Calculations on tetragonal Ga₄PAs₃ (#115) with r²SCAN yield a density of 5.027 g/cm³, a mean distance to the nearest neighbour of 2.422 Å, a lattice constant a of 3.968 Å, a lattice constant c of 11.22 Å and a mean distance from the Ga site to its 4 nearest neighbours of 2.430 Å.